First-principles data

We ran DFT-PBE on TaNb3C4 [C2/m] and found that its density of states within about 0.4 eV of the Fermi level is 0.352 states/eV per atom.
When a Sb substitutional on Mo (SbMo) (site 2 of 2) in hexagonal molybdenum nitride MoN [#194] (6.25% Sb) is calculated with revPBE, the density of states within about 0.4 eV of the Fermi level is 0.436 states/eV per atom.
We ran DFT-PBEsol on a Cl substitutional on S (ClS) in pyrite-type NiS2 [#205] (1 in 16) and found that its density of states within about 0.4 eV of the Fermi level is 0.686 states/eV per atom.
We ran DFT (LDA) on the neutral C self-interstitial (C_i) in trigonal Ge7C [#156] (32-atom cell) and found that its density of states within about 0.4 eV of the Fermi level is 0.159 states/eV per atom.
When a neutral vacant Ti site (VTi) (site 3 of 3) in orthorhombic titanium iridium silicide Ti3IrSi4 [#26] (32-atom cell) is calculated with DFT-r2SCAN, the density of states within about 0.4 eV of the Fermi level is 0.512 states/eV per atom.
We ran DFT-r2SCAN on the neutral Ag self-interstitial (Ag_i) in orthorhombic Ag3In intermetallic [#65] (under +0.5% of biaxial strain in the (110) plane, 32-atom cell) and found that its density of states within about 0.4 eV of the Fermi level is 0.269 states/eV per atom.
When NbW3Se8 [Pmm2] is calculated with GFN1-xTB (tight binding), the density of states within about 0.4 eV of the Fermi level is 0.305 states/eV per atom.
When a Zr substitutional on Hf (ZrHf) in trigonal hafnium chromium nitride Hf2CrN3 [#164] (25% Zr) is calculated with PW91, the density of states within about 0.4 eV of the Fermi level is 0.323 states/eV per atom, the spin polarisation near the Fermi level is -11.07 %, the net spin moment of the cell is 3.987 μB and the largest spin moment on one atom is 1.997 μB.
When orthorhombic Fe3Co2Ni7 intermetallic [#25] is calculated with r²SCAN+rVV10, the density of states within about 0.4 eV of the Fermi level is 0.587 states/eV per atom, the spin polarisation near the Fermi level is -53.62 % and the largest spin moment on one atom is 3.117 μB.
We ran WC on B substituting for C (site 2 of 2) in Si2CGe [P3m1] (25% B) and found that its density of states within about 0.4 eV of the Fermi level is 0.147 states/eV per atom.
We ran DFT-PBE on monoclinic AlCu intermetallic [#12] (remark: doubtful) and found that its density of states within about 0.4 eV of the Fermi level is 0.336 states/eV per atom.
When Ta2Ti2PN3 [I4/mmm] is calculated with r²SCAN+rVV10, the density of states within about 0.4 eV of the Fermi level is 0.495 states/eV per atom.
We ran DFT-PBEsol on monoclinic platinum palladium nickel silicide PtPdNi2Si4 [#6] and found that its density of states within about 0.4 eV of the Fermi level is 0.256 states/eV per atom.
We ran DFT-PBE on orthorhombic PdGe(010) surface (5.4 Å film) and found that its density of states within about 0.4 eV of the Fermi level is 0.447 states/eV per atom.
We ran DFT-r2SCAN on a neutral vacant Si site (VSi) (next to 5 Si, 3 Ti and 2 W) in orthorhombic titanium tungsten silicide TiWSi4 [#22] (36-atom cell) and found that its density of states within about 0.4 eV of the Fermi level is 0.305 states/eV per atom.
We ran optB88-vdW on a neutral Nb-on-W antisite defect (NbW) in hexagonal tungsten niobium oxide WNbO4 [#187] (24-atom cell) (remark: doubtful) and found that its density of states within about 0.4 eV of the Fermi level is 0.353 states/eV per atom.
We ran rVV10 on a Bi substitutional on W (BiW) (site 1 of 2) in orthorhombic tantalum tungsten molybdenum sulfide TaW2MoS8 [#25] (1 in 4) and found that its density of states within about 0.4 eV of the Fermi level is 0.194 states/eV per atom.
When monoclinic ReMo3S5Te3 [#6] is calculated with rev-vdW-DF2 (remark: doubtful), the density of states within about 0.4 eV of the Fermi level is 0.337 states/eV per atom.
When In substituting for Mo in WMoC2 [P-3m1] (11.1% In) is calculated with DFT-PBE, the density of states within about 0.4 eV of the Fermi level is 0.350 states/eV per atom.
When tetragonal TaRu2Al intermetallic [#123] is calculated with revPBE (remark: doubtful: the average over energy may be far from the value at the Fermi level itself, and can even change the other way), the density of states within about 0.4 eV of the Fermi level is 0.239 states/eV per atom.
When rhombohedral ordered AuZn0.25Cd0.75 [#166] is calculated with DFT-PBEsol, the density of states within about 0.4 eV of the Fermi level is 0.305 states/eV per atom.
We ran DFT-r2SCAN on LuOs2 [P63/mmc] and found that its density of states within about 0.4 eV of the Fermi level is 0.853 states/eV per atom.
We ran DFT-r2SCAN on a S substitutional on Cl (SCl) in a sheet of yttrium chloride YCl (12.5% S) and found that its density of states within about 0.4 eV of the Fermi level is 0.928 states/eV per atom.
When a Ga substitutional on Si (GaSi) (site 1 of 5) in monoclinic ordered TiGe0.25Si1.75 [#5] (14.3% Ga) is calculated with MS2, the density of states within about 0.4 eV of the Fermi level is 0.424 states/eV per atom.